{"formula": "Ti4SiC2S", "sg": "P-6m2, #187", "xc": "r2SCAN+D3(BJ)-ATM", "formation energy from the elements [eV atom⁻¹]": -1.20}
{"formula": "Co2NiAl5", "sg": "R-3m, #166", "xc": "MACE-MPA-0 (machine-learned potential)", "formation energy from the elements [eV atom⁻¹]": 0.00}
{"formula": "FeCoPt4Ni2", "sg": "I4/mmm, #139", "xc": "r²SCAN", "remark": "doubtful: it includes the strain energy of another functional's geometry", "formation energy from the elements [eV atom⁻¹]": -0.20}
{"formula": "Pd3NiSe8", "sg": "C2/m, #12", "xc": "LDA", "remark": "doubtful: it includes the strain energy of another functional's geometry", "formation energy from the elements [eV atom⁻¹]": -0.33}
{"formula": "MgNi2Cu3", "sg": "R-3m, #166", "xc": "LDA", "remark": "doubtful: it includes the strain energy of another functional's geometry", "formation energy from the elements [eV atom⁻¹]": -0.01}
{"formula": "BeCd3S4", "sg": "I-42m", "xc": "PET-OMAD-S (machine-learned potential)", "formation energy from the elements [eV atom⁻¹]": -0.73}
{"formula": "Ti4CoCu3", "sg": "I4mm, #107", "xc": "GGA-PBEsol", "formation energy from the elements [eV atom⁻¹]": -0.15}
{"formula": "Pd8AuSn2", "sg": "C2/m, #12", "xc": "GGA-PBEsol", "formation energy from the elements [eV atom⁻¹]": -0.36}
{"formula": "ThOHCl", "sg": "R-3m, #166", "case": "free-standing 2D crystal, thickness 1 layer", "xc": "LDA", "remark": "doubtful: it includes the strain energy of another functional's geometry", "formation energy from the elements [eV atom⁻¹]": -2.60}
{"formula": "Hf2IrAl3", "sg": "P6_3/mmc, #194", "xc": "N12", "remark": "doubtful: it includes the strain energy of another functional's geometry", "formation energy from the elements [eV atom⁻¹]": -0.71}
{"formula": "Ti3NbCo4Cu2", "sg": "Amm2", "xc": "HSE", "formation energy from the elements [eV atom⁻¹]": 0.02}
{"formula": "Cd2SeTe", "sg": "I-42d", "xc": "LDA", "remark": "doubtful: it includes the strain energy of another functional's geometry", "formation energy from the elements [eV atom⁻¹]": -0.42}